Computed values

* clean Si0.5Ge0.5(100)-p(2×2) with buckled dimers, C atom (bonded to H and 2 C; one of 3 alike) of intact adsorbed pyridine, 0.82 nm⁻² coverage: PBEsol ΔSCF on r2SCAN+rVV10 geometries (remark: not checked against measurements; one random arrangement of the alloy; less sure, as electrons probably drifted into a level that the hole pulls down) core-level C 1s binding-energy shift (relative to C bonded to H and 2 C in gaseous pyridine, 1.39 and 1.39 Å from its heavy neighbours) -0.46 eV
* CoSi in P213, migration of the O interstitial, p(O2) = 1 bar, dilute-solution approximation, compound formation neglected: RPBE + harmonic transition-state theory on rescaled r2SCAN geometries and vibrations (remark: not checked against measurements) log10 permeability in atoms/(m·s) at 100 °C -15.1, log10 permeability in atoms/(m·s) at 400 °C -0.6, log10 permeability in atoms/(m·s) at 800 °C 6.2
* clean RuAl(110) slab, C atom (in CH3In; bonded to 3 H and In) of reacted InMe3 (split into CH3In (on Al and Ru) and 2 × CH3 (on Al and Ru)), 1.00 nm⁻² coverage: r2SCAN+rVV10 (remark: other products may be lower) C–H bond length 1.09 angstrom, C–In bond length 2.15 angstrom, vertical position with respect to the top non-H surface atom prior to adsorption 4.3 angstrom
* monoclinic (P21/c) HfO2 with W on 6.25% of the cation sites and compensating vacancies on 3.12% of the cation sites, stress-free, one quasi-random Hf29W2O64 cell: r2SCAN+rVV10 Born effective charge Z* of W (average) 6.51 e, Born effective charge Z* of Hf (average) 5.18 e, Born effective charge Z* of O (average) -2.55 e